Compound, Space group, Case, Theory, Remark, Result
gas-phase dissociative electron attachment e⁻ + PtCp(OH) → PtCp + OH⁻, -, -, ωB97M-V//ωB97X-D3(BJ), not checked against measurements, thermodynamic energy threshold E_thr at 0 K 2.12 eV
a 3-atom Ni cluster on Ag(111), -, lowest flat-lying form, r2SCAN+rVV10, -, d_min(Ni-Ni) in the cluster 2.30 Å; nearest-neighbour distance to surface Ag 2.57 Å; cluster net charge from Bader analysis 0.20 e; cluster net spin magnetic moment from Hirshfeld analysis 3.0 μB; cluster/support interaction energy with the isolated cluster kept at its adsorbed geometry (positive for attraction) 5.26 eV
gas-phase dissociation Mo(CO)3(CNMe) → Mo(CO)3 + CNMe, -, CNMe: methyl isocyanide, ωB97M-V//ωB97X-D3(BJ), not checked against measurements, bond cleavage energy at 0 K 1.66 eV
amorphous InGaZnO4, -, "Zn atom (bonded to 5 O; to 4 O without the defect; 3.77 Å from the defect) at an O vacancy (charge +2; the missing O was bonded to 1 In, 1 Ga and 1 Zn; nearest metals In at 2.1 Å, Ga at 2.3 Å, Zn at 2.4 Å, In at 3.0 Å and In at 3.4 Å)", r2SCAN meta-GGA, such values missed their lab check; a learned potential made the glass, C_Q (e²qQ/h) of ⁶⁷Zn 32.7 MHz; asymmetry parameter of the nuclear quadrupole interaction 0.88
a-Si3N4 with an areal density of 4.3 per nm² for NH2 and 4.3 per nm² for NH, -, "reaction N-H* + MoCl5 → N-MoCl4* + HCl at a full inhibitor layer of octylphosphonic acid (bound by OctPO3H2 + NH2* → PC8H18O3* + NH3; 4.3 per nm²), supercell area 1.16 nm², p_gas = 10 Pa", transition-state theory on optB88-vdW//r2SCAN+rVV10, "not checked against measurements; from a constrained structure, not a true saddle; its edge-sharing tetrahedra may be unusually reactive; one patch of a glass that a learned potential made; other bonds change too; the slab has a lower form; with estimated vibrations", "log10 of the first-order rate constant for reaction of the adsorbed species, in s⁻¹, at 400 °C -27.5"
pristine RuAl (110) facet, -, "surface Ru atom (bonded to 6 Al and 4 Ru, and to 2 Cl of the adsorbate; 0.1 Å above the adsorbate-free surface's top heavy atom) beside reacted Si2Cl6 (split into Cl3Si2 (on Ru) and 3 × Cl (on Al and Ru)), θ = 1.00 nm⁻²", r2SCAN+rVV10, other products may be lower, Ru-Al bond length (min) 2.62 Å; largest bond length d(Ru–Al) 2.66 Å; length of the shortest ruthenium–ruthenium bond 2.91 Å; longest Ru–Ru bond 3.06 Å; minimum substrate–adsorbate bond length d(Ru–Cl) 2.45 Å; d_max(Ru–Cl_ads) 2.47 Å
amorphous In-Ga-Zn oxide (In:Ga:Zn = 1:3:6), -, "O atom (of a hydroxyl; neighbours Zn at 1.94 Å (which has 4 O), Zn at 2.03 Å (5 O), Zn at 2.07 Å (4 O); H at 1.020 Å; 1.02 Å from the defect) at interstitial H (charge +1; as a hydroxyl; nearest metals Zn at 2.2 Å, Zn at 2.4 Å, Zn at 2.4 Å, Ga at 2.6 Å and Zn at 2.8 Å), 1 eV broadening, energy scale calibrated to ZnO's measured peak", r2SCAN with half a core hole, not checked against measurements; a learned potential made the glass; includes a lasting rearrangement of the glass, maximum cross-section σ_max of the 1st of 3 O K-edge absorption peaks 1.09 Mb; cross section at the 2nd of 3 maxima in the O K-edge NEXAFS 1.24 Mb; photoabsorption cross-section σ at the 3rd of 3 O K-edge peaks 1.15 Mb
vitreous SiO2, -, "one He atom, single-cell bottleneck in a ring containing 6 silicon and 6 oxygen atoms, center-to-nearest-atom distance 2.31 Å in the pristine glass, closest approach 2.47 Å between He and O, evaluated at the transition state", r2SCAN+rVV10, a learned potential made the glass, atoms-in-molecules (AIM) charge on helium -0.02 e; largest single-atom displacement of the glass network 0.18 Å; glass-network distortion energy ΔE_dist 0.02 eV
ionization equilibrium [Mg(H2PO4)(H2O)5]⁺ ⇌ H⁺ + [Mg(HPO4)(H2O)5] in aqueous media, -, "ligand, in any protonation state: phosphate", ωB97M-V/SMD//B3LYP-D4 with 12 explicit outer waters, this method missed its lab check; the method's mean absolute error on like measurements is 1.6 log units, pK_a at 25 °C 3.5; standard Gibbs free energy of reaction at 25 °C 19.8 kJ mol⁻¹
methyl-terminated OSG (SiCOH) with Me/Si ≈ 0.33 (Si30C10O55H30 cell), -, "reaction Si-O + HCl → Si-Cl + H-O of one molecule with one Si-O bond, attack at Si bearing 3 O and 1 C, leaving O attached to 2 Si with a bond angle of 151°, at one 1.63 Å bond selected for a low-energy product", r2SCAN+rVV10, this method missed its lab check on reaction energies; the glass is a bond-switching model, "ΔG of reaction at 25 °C, 1 bar per gas 0.17 eV; ΔG of reaction at 400 °C, 1 bar per gas 0.72 eV; ΔG of reaction at 900 °C, 1 bar per gas 1.41 eV"
cubic silicon (Si), "Fd-3m, #227", "Bi on Si's site at the intrinsic stacking fault on (111), net charge 0, dopant plus its carrier, as at high doping levels", HSE06 on r2SCAN geometries (VASP), not checked against measurements; the cell has little or no gap, segregation energy at the site closest to the fault plane (negative = bound) -0.104 eV
amorphous InGaZnO_x (In/Ga/Zn molar ratio 3/1/2), -, "O atom (neighbours Ga at 1.88 Å (which has 4 O), Zn at 1.94 Å (4 O), Ga at 2.07 Å (5 O)), no defects, quench #4, broadening = 1 eV, energy calibrated to expt. ZnO peak", LAK with a full core hole on r2SCAN geometries, not checked against measurements; a learned potential made the glass, maximum cross-section σ_max of the 1st of 4 O K-edge absorption peaks 1.17 Mb; cross section at the 2nd of 4 maxima in the O K-edge NEXAFS 0.72 Mb; photoabsorption cross-section σ at the 3rd of 4 O K-edge peaks 0.41 Mb; peak absorption cross section σ_peak at the oxygen K edge (4th peak out of 4) 0.45 Mb
gas-phase reaction Ga(nacnac) → Ga + nacnac, -, "nacnac: N,N'-dimethyl-2,4-pentanediiminato", PBE0-D3(BJ), -, Ga-N internuclear distance to the outgoing ligand in the undissociated reactant 2.043 Å; cumulative Wiberg-Mayer bond order of the leaving ligand to the remaining fragment 1.29; net Bader charge on the leaving group in the reactant -0.59 e; De (frozen fragment geometries) 440 kJ mol⁻¹
body-centered cubic molybdenum, -, Au at a substitutional site (AuMo), GGA-PBEsol, this method missed its lab check, "ΔEf at a hydrostatic volume change ΔV/V0 = -1.5% 38 meV; ΔEf at a hydrostatic volume change ΔV/V0 = +1.5% -39 meV; strain-induced change in formation energy, (110) biaxial strain of -2% 56 meV; strain-induced change in formation energy, (110) biaxial strain of +2% -63 meV; formation energy relative to the unstrained crystal at -1% strain under [100] uniaxial stress 4 meV; formation energy relative to the unstrained crystal at +1% strain under [100] uniaxial stress -21 meV"
orthorhombic disilicon dinitride oxide (Si2ON2), "Cmc21, #36", "Al interstitial defect (Al_i), best-case growth conditions for incorporation, μ_Al = -1.27 eV with the elemental standard state as zero", r2SCAN with HSE06 band edges, a lower state may be missing; not checked against measurements, formation energy at the VBM for charge state +1 2.01 eV; formation energy at the VBM for charge state -2 15.71 eV; midgap formation energy 5.32 eV
the reaction Al(iPr-amd)(CH3)* → Al(iPr-amd)* + CH3* on Al-terminated θ-CuAl2(001), -, "iPr-amd: N,N'-diisopropylacetamidinate", rev-vdW-DF2, this method missed its lab check, barrier height from the adsorbed reactant to the transition state 0.70 eV
gas-phase reaction e + MoO2ClBr → MoOClBr + O⁺ + 2e, -, -, PBE0-D3(BJ)//ωB97X-D3(BJ), not checked against measurements, thermodynamic energy threshold E_thr at 0 K 19.67 eV
Mo(NMe2)4 adsorbed on bare Cu(111), -, "undissociated, 0.67 molecules/nm²", r2SCAN+rVV10, -, net atoms-in-molecules (Bader) charge on the adsorbate 0.14 e; ΔΦ -1.52 eV; absolute value of the Hirshfeld magnetic moment on the adsorbate 1.07 μB
reaction Ru(acac)3* → Ru(CH3C(O)CHC(CH2)O)(acac)2* + H* on Ru(0001) precovered with 1.3 acac per nm², -, "1.59 nm² cell, acac: acetylacetonate", harmonic transition-state theory on optB88-vdW//rev-vdW-DF2, "the same calculation in rev-vdW-DF2 missed its lab check on clean surfaces' barriers; any barrier to entering the layer is left out; may be too fast, as any rise to the separated fragments isn't counted", decadic logarithm of the reactive sticking coefficient at 300 °C in the absence of blocking by the layer 0.0
TiN(100) (clean surface), -, "reaction Ru(EtCp)(dmpd) → Ru(EtCp)* + dmpd* (Ru(EtCp)(dmpd) = (2,4-dimethylpentadienyl)(ethylcyclopentadienyl)ruthenium) at a full inhibitor layer of aniline (bound by aniline → C6H6N* + ½ H2; 4.5 per nm²), supercell area 1.78 nm², p_gas = 10 Pa", transition-state theory on rev-vdW-DF2//r2SCAN+rVV10, "not checked against measurements; a surface atom is drawn up, over an unknown barrier; from a constrained structure, not a true saddle; its electronic state is in doubt; the final products' energy is unknown; with estimated vibrations", "lg(r_net / s⁻¹) per site, competing pathways excluded, T = 150 °C -75.3; lg(r_net / s⁻¹) per site, competing pathways excluded, T = 250 °C -61.2; lg(r_net / s⁻¹) per site, competing pathways excluded, T = 350 °C -51.6"
monoclinic YAl3N4, "Cm, #8", "substitutional W on the Al site (WAl), ordered-alloy cell, site 2a, N coordination number 4, mean interatomic distance to these N atoms 1.96 Å", HSE06 hybrid DFT, "spin-orbit coupling matters here, and is left out; less sure for a partly filled d or f shell; the host's gap may be too narrow", charge-state transition level (3+/2+) referenced to the VBM 1.85 eV; charge-state transition level (3+/2+) under the CBM 1.89 eV
isolated Se⁰–Ir⁰ atom pair, -, lowest unrestricted SCF solution located, scalar-relativistic MP2, unlike r2SCAN's, net number of unpaired spins at a separation of 2 Å 1
gas-phase reaction Cu(OiPr) → Cu(OH) + propene, -, -, transition-state theory on CCSD(T)//ωB97M-V, not checked against measurements, decadic logarithm of k∞ in s⁻¹ at a temperature of 200 °C -11.6; decadic logarithm of k∞ in s⁻¹ at a temperature of 300 °C -7.2; decadic logarithm of k∞ in s⁻¹ at a temperature of 400 °C -4.0
monoclinic molybdenum tetraphosphide (MoP4), "C2/c, #15", "after r2SCAN structural relaxation, unit cell with a < c < b", r2SCAN meta-GGA, "its Fermi surface is small, so slight doping could change this greatly", constant-mean-free-path ρλ (harmonic mean over the three principal axes) 174 ×10⁻¹⁶ Ω m²
polar orthorhombic HfO2 (space group Pca2₁), -, "(111) film, +3% epitaxial strain", r2SCAN+rVV10, -, cell volume per cation 34.27 Å3; mean displacement of the anions along the polar axis from the cubic fluorite positions 0.248 Å; mean biaxial stress (tension positive) 9.5 GPa
dissociation of C10H15N2O8⁻ into H⁺ and C10H14N2O8²⁻ in water, -, "ligand, in any protonation state: ethylenediaminetetraacetate", r2SCAN-D4/SMD//B3LYP-D4 with no outer waters and a literature proton hydration energy, the same calculation in ωB97M-V/SMD missed its lab check; the method's mean absolute error on like measurements is 3.4 log units, pK_a at 25 °C 3.9
polar orthorhombic HfO2 (space group 29) with cation-site Sr at 3.12% and compensating O vacancies on 1.56% of the O sublattice, -, "(001) film, εxx = εyy = -3%, single SQS cell (Hf31SrO63)", r2SCAN+rVV10, -, mean Bader net atomic charge on strontium 1.58 e; mean Bader net atomic charge on hafnium 2.72 e; mean Bader net atomic charge on oxygen -1.36 e
hexagonal wurtzite AlN(0001) slab between the V-terminated (111) surfaces of two VN electrodes shorted together, -, "8 cation layers, mismatch taken up by straining the rock-salt VN, abrupt interfaces, no domain walls", r2SCAN+rVV10, not checked against measurements; the electrode is strained by up to 5.6%; an electrode reconstructed, out-of-plane electric field in the film (negative when opposite to the polarization) 7.8 MV/cm
Si (Fd-3m) with Bi on 0.781% of the Si sites (3.9×10²⁰ cm⁻³), -, "periodic array of neutral dopants, at the undoped r2SCAN lattice, no spin-orbit coupling", LAK on r2SCAN geometries, not checked against measurements, number of conduction electrons per impurity atom 1
α-AlF3, R-3c, Ru on Al's site, r2SCAN with HSE06 band edges, -, "no-phonon line energy for electron trapping by the defect in charge state +1 6.55 eV; E_rel (e⁻ capture at q = +1) 1.33 eV; average phonon energy ⟨ħω⟩ for electron trapping at a defect of charge +1 86 meV; HR factor S, lower limit (e⁻ capture, charge state +1) 15.5; classical barrier for electron capture by multiphonon emission at a center of charge +1 5.13 eV; photoluminescence linewidth at 300 K for recombination of a conduction-band electron with the defect in charge state +1 0.82 eV"
CH3CH2CH adsorbed on the Rh(211) surface, -, -, optB88-vdW//rev-vdW-DF2, the same calculation in rev-vdW-DF2 missed its lab check, ΔEf [CH4(g)/H2(g) reference] 1.44 eV
"Si0.5Ge0.5(100)-(2×1), with one Cl on each dimer atom", -, "reaction GeH4 → GeH3* + H*, 1.22 nm² cell, gas at 10 Pa", transition-state theory on rev-vdW-DF2//r2SCAN+rVV10, this method missed its lab check on sticking probabilities; one random arrangement of the alloy; with estimated vibrations, "log10 of the first-order rate constant for reaction of the adsorbed species, in s⁻¹, at 250 °C -4.5"